Simulation summary

GGA-PBE predicts that monoclinic ordered SrAl1.5In0.5S4 in Pm has a mixing energy relative to SrIn2S4 and SrAl2S4 in the Cccm structure of 10.54 meV/atom.